Simulation summary

According to r²SCAN, Ba6PdCu (space group P-31c) has a B0 of 12 GPa. According to r2SCAN+U, KAg23Ni7InF48 (space group P-1) has a B0 of 69 GPa. At the r2SCAN+rVV10 level, Mg8Hg7RhSe8S8 (space group R3m) shows a B0 of 56 GPa. According to GGA-PBEsol, CdSnSe2 (space group Pnma) has a B0 of 35 GPa.